First-principles data

WC predicts that tetragonal tin lead germanide Sn8PbGe (P4/m, #83) (remark: doubtful: the cell and its end members may not have kept one structure) has a mixing energy relative to Sn4Pb and Sn4Ge in the I4/m structure of 2.995 meV atom⁻¹.
r2SCAN meta-GGA gives BaCa3Ge8 (R32) (-3% uniaxial strain along [0001]) an E_strain of 6.494 meV atom⁻¹ and a uniaxial stress (tension positive) of -2.835 GPa.
HSE06 hybrid DFT predicts that triclinic RbAsCl3F (P1, #1) ((001) in-plane biaxial strain of -1.5%) has a computed lowest direct band-gap energy E_dir of 4.870 eV.
DFT (PBEsol) predicts that tetragonal intermetallic Zr2TiNi (P4mm, #99) has a mean density of states in a window of roughly ±0.2 eV centred on E_F of 0.980 states/eV per atom, a mean carrier speed at the Fermi energy of 2.518 10⁵ m/s, a Hill shear modulus of 42.21 GPa, a Young's modulus E in the Hill approximation of 113.7 GPa, a c11 of 195.8 GPa and a c12 of 76.88 GPa.
HSE06 hybrid DFT gives trigonal lithium lanthanum antimonide Li3LaSb2 (P-3m1, #164) (using the Li3LaBi2 cell parameters) an average nearest-neighbor distance of 2.928 Å and an avg. NN distance at the Sb site (10 neighbors) of 3.128 Å.
DFT (PBEsol) gives tetragonal intermetallic TiAu4Zn3 (P4/mmm, #123) a ΔE_f of -0.28 eV/atom.
r2SCAN meta-GGA gives tetragonal lutetium scandium niobium oxide LuScNb2O8 (I-4m2, #119) (remark: without LO-TO splitting) a highest optical phonon frequency at Γ of 937 cm^-1.
DFT (PBEsol) gives fcc Au (+2% axial strain in the [110] direction) a bulk resistivity at room temperature of 2.5 μΩ cm. Measurements on unstrained Au (Fm-3m) find a resistivity of 2.2 μΩ cm (bulk value).